At the r2SCAN level, orthorhombic La2Y (space group Cmcm) shows a volume per atom of 36.0 Å3/atom.

According to r2SCAN+rVV10, hexagonal TiOsP (space group P-62m) has a volume per atom of 13.7 Å3/atom.

According to r2SCAN, cubic Ti4Ru7As6 (space group Im-3m) has a volume per atom of 14.9 Å3/atom.

At the r2SCAN level, FeBe4 (space group I4/m) shows a volume per atom of 8.3 Å3/atom.